First-principles data

Calculations on Fr2NaLiSe2 in P-4m2, tetragonal (ε_[100] = +1.5%, uniaxial) with PET-MAD-S 1.6 (machine-learned potential) yield a mean atomic volume of 32.9 Å³/atom.